Compound	System	Method	Remark	Result
adlayer of fluorine atoms on the Ni/Si-terminated NiSi(010) slab (bulk lattice parameters b < a < c)	cell cross-section 1.16 nm^2	harmonic free energies on RPBE//rev-vdW-DF2	not checked against measurements; rough, and ignores reactions; a lower bound, as no denser layer was counted	equilibrium surface density of the adlayer, 200 °C, 10 Pa F$_{2}$ 14.7 per nm²; equilibrium surface density of the adlayer, 300 °C, 10 Pa F$_{2}$ 14.7 per nm²; equilibrium surface density of the adlayer, 400 °C, 10 Pa F$_{2}$ 14.7 per nm²
AlF-covered Ir(111)	cell cross-section 1.03 nm^2	harmonic free energies on RPBE//rev-vdW-DF2	not checked against measurements; rough, and ignores reactions	equilibrium surface density of the adlayer, 200 °C, 10 Pa AlF 11.6 per nm²; equilibrium surface density of the adlayer, 300 °C, 10 Pa AlF 11.6 per nm²; equilibrium surface density of the adlayer, 400 °C, 10 Pa AlF 11.6 per nm²
an adlayer of atomic O on Ni(111)	0.85 nm² cell	harmonic free energies on rev-vdW-DF2	not checked against measurements; rough, and ignores reactions; a lower bound, as no denser layer was counted	equilibrium surface density of the adlayer, 200 °C, 10 Pa O$_{2}$ 11.8 per nm²; equilibrium surface density of the adlayer, 300 °C, 10 Pa O$_{2}$ 11.8 per nm²
adsorbate layer of PF$_{3}$ on Mo$_{5}$Si$_{3}$(110) with Si termination	cell cross-section 1.01 nm^2	harmonic free energies on r2SCAN+rVV10//rev-vdW-DF2	not checked against measurements; rough, and ignores reactions	equilibrium surface density of the adlayer, 200 °C, 10 Pa PF$_{3}$ 3.0 per nm²; equilibrium surface density of the adlayer, 300 °C, 10 Pa PF$_{3}$ 0.0 per nm²; equilibrium surface density of the adlayer, 400 °C, 10 Pa PF$_{3}$ 0.0 per nm²
an adlayer of NH3 on Si/Ti-terminated Ti5Si3(0001)	1.44 nm² cell	harmonic free energies on RPBE//rev-vdW-DF2	not checked against measurements; rough, and ignores reactions	equilibrium surface density of the adlayer, 200 °C, 10 Pa NH$_{3}$ 0.0 per nm²; equilibrium surface density of the adlayer, 300 °C, 10 Pa NH$_{3}$ 0.0 per nm²; equilibrium surface density of the adlayer, 400 °C, 10 Pa NH$_{3}$ 0.0 per nm²
an adlayer of NH3 on Mo(321)	1.11 nm² cell	harmonic free energies on optB88-vdW//rev-vdW-DF2	rough, and ignores reactions	equilibrium surface density of the adlayer, 200 °C, 10 Pa NH$_{3}$ 0.9 per nm²; equilibrium surface density of the adlayer, 300 °C, 10 Pa NH$_{3}$ 0.0 per nm²; equilibrium surface density of the adlayer, 400 °C, 10 Pa NH$_{3}$ 0.0 per nm²
atomic I adlayer on Al-terminated NiAl(100)	cell cross-section 1.0 nm^2	harmonic free energies on rev-vdW-DF2	not checked against measurements; rough, and ignores reactions	equilibrium surface density of the adlayer, 200 °C, 10 Pa I2 7.0 per nm²; equilibrium surface density of the adlayer, 300 °C, 10 Pa I2 7.0 per nm²; equilibrium surface density of the adlayer, 400 °C, 10 Pa I2 7.0 per nm²
an adlayer of NH3 on W(110)	1.14 nm² cell	harmonic free energies on optB88-vdW//rev-vdW-DF2	rough, and ignores reactions	equilibrium surface density of the adlayer, 200 °C, 10 Pa NH$_{3}$ 0.9 per nm²; equilibrium surface density of the adlayer, 300 °C, 10 Pa NH$_{3}$ 0.0 per nm²; equilibrium surface density of the adlayer, 400 °C, 10 Pa NH$_{3}$ 0.0 per nm²
layer of atomically adsorbed hydrogen on the (131) face of C54 TiSi$_{2}$ terminated by Si and Ti (indexed with a < b < c)	cell cross-section 1.11 nm^2	harmonic free energies on optB88-vdW//rev-vdW-DF2	not checked against measurements; rough, and ignores reactions	equilibrium surface density of the adlayer, 200 °C, 10 Pa H$_{2}$ 0.0 per nm²; equilibrium surface density of the adlayer, 300 °C, 10 Pa H$_{2}$ 0.0 per nm²; equilibrium surface density of the adlayer, 400 °C, 10 Pa H$_{2}$ 0.0 per nm²
platinum (111) substrate carrying an adsorbed layer of atomic hydrogen	cell cross-section 1.29 nm^2	harmonic free energies on rev-vdW-DF2	rough, and ignores reactions	equilibrium surface density of the adlayer, 200 °C, 10 Pa H$_{2}$ 0.8 per nm²; equilibrium surface density of the adlayer, 300 °C, 10 Pa H$_{2}$ 0.0 per nm²; equilibrium surface density of the adlayer, 400 °C, 10 Pa H$_{2}$ 0.0 per nm²
adsorbed NH$_{3}$ layer on the Si-terminated (210) surface of HfSi (lattice constants b < c < a)	cell cross-section 1.07 nm^2	harmonic free energies on RPBE//rev-vdW-DF2	not checked against measurements; rough, and ignores reactions	equilibrium surface density of the adlayer, 200 °C, 10 Pa NH$_{3}$ 0.0 per nm²; equilibrium surface density of the adlayer, 300 °C, 10 Pa NH$_{3}$ 0.0 per nm²; equilibrium surface density of the adlayer, 400 °C, 10 Pa NH$_{3}$ 0.0 per nm²
adsorbate layer of NH$_{3}$ on Al$_{3}$Ti(110) with Al termination	cell cross-section 1.4 nm^2	harmonic free energies on r2SCAN+rVV10//rev-vdW-DF2	not checked against measurements; rough, and ignores reactions	equilibrium surface density of the adlayer, 200 °C, 10 Pa NH$_{3}$ 0.0 per nm²; equilibrium surface density of the adlayer, 300 °C, 10 Pa NH$_{3}$ 0.0 per nm²; equilibrium surface density of the adlayer, 400 °C, 10 Pa NH$_{3}$ 0.0 per nm²